In₄Rb [No. 139] | HISS | density of states within about 0.4 eV of the Fermi level 0.286 states/eV per atom